| Formula | System | Method | Remark | Result |
|---|---|---|---|---|
| amorphous mixed oxide of indium, gallium and zinc in the atomic proportions 1:2:1 | O atom (neighbours Ga at 1.82 Å (which has 4 O), Ga at 1.88 Å (4 O), Zn at 2.03 Å (5 O); 3.13 Å from the defect) at an O vacancy (charge 0; the missing O was bonded to 2 Ga and 1 Zn; nearest metals Ga at 1.6 Å, Ga at 1.9 Å, Zn at 2.6 Å, Ga at 3.0 Å and Ga at 3.1 Å), 1 eV broadening applied, energy calibrant: measured ZnO peak | r2SCAN with a full core hole | such values missed their lab check; a learned potential made the glass | O K-edge absorption onset at a cross section of 0.25 Mb 532.36 eV; E$_{centroid}$ (O K-edge XAS, 528–548 eV) 538.67 eV; position of the 1st of 2 absorption peaks at the O K edge 534.0 eV; absorption peak position E$_{peak}$ at the O K edge (peak 2 of 2) 537.8 eV |
| amorphous In-Zn mixed oxide with a molar In-to-Zn ratio of 1:2 | O atom (neighbours Zn at 1.92 Å (which has 4 O), Zn at 1.97 Å (4 O), Zn at 1.99 Å (4 O), In at 2.22 Å (6 O); 3.55 Å from the defect) at an O vacancy (charge 0; the missing O was bonded to 4 Zn; nearest metals Zn at 1.6 Å, Zn at 1.7 Å, Zn at 1.8 Å, Zn at 2.4 Å and Zn at 3.4 Å), 1 eV broadening applied, energy calibrant: measured ZnO peak | r2SCAN with half a core hole | such values missed their lab check; a learned potential made the glass | O K-edge absorption onset at a cross section of 0.25 Mb 531.87 eV; E$_{centroid}$ (O K-edge XAS, 528–548 eV) 538.76 eV; position of the 1st of 3 absorption peaks at the O K edge 534.1 eV; absorption peak position E$_{peak}$ at the O K edge (peak 2 of 3) 535.9 eV; O K-edge absorption peak energy (3rd of 3 peaks) 540.7 eV |
| amorphous mixed oxide of indium, gallium and zinc in the atomic proportions 3:1:2 | O atom (neighbours Zn at 1.95 Å (which has 4 O), Zn at 2.14 Å (4 O), In at 2.16 Å (5 O), In at 2.25 Å (5 O); 2.63 Å from the defect) at an O vacancy (charge 0; the missing O was bonded to 1 In and 3 Zn; nearest metals In at 1.7 Å, Zn at 2.0 Å, Zn at 2.3 Å, Zn at 2.5 Å and Zn at 3.4 Å), 1 eV broadening applied, energy calibrant: measured ZnO peak | LAK with a full core hole on r2SCAN geometries | such values missed their lab check; a learned potential made the glass; it may ionize in a larger cell | O K-edge absorption onset at a cross section of 0.25 Mb 530.89 eV; E$_{centroid}$ (O K-edge XAS, 528–548 eV) 538.33 eV; position of the 1st of 3 absorption peaks at the O K edge 533.4 eV; absorption peak position E$_{peak}$ at the O K edge (peak 2 of 3) 535.6 eV; O K-edge absorption peak energy (3rd of 3 peaks) 538.7 eV |
| amorphous In-Ga-Zn oxide (In:Ga:Zn = 3:2:1) | O atom (neighbours Ga at 1.86 Å (which has 4 O), Ga at 2.02 Å (5 O), In at 2.12 Å (6 O), In at 2.18 Å (6 O)), defect-free, quenched sample 5, 1 eV broadening, energy scale calibrated to ZnO's measured peak | r2SCAN with a full core hole | such values missed their lab check; a learned potential made the glass | O K-edge absorption onset at a cross section of 0.25 Mb 532.92 eV; E$_{centroid}$ (O K-edge XAS, 528–548 eV) 538.86 eV; position of the 1st of 2 absorption peaks at the O K edge 534.9 eV; absorption peak position E$_{peak}$ at the O K edge (peak 2 of 2) 539.6 eV |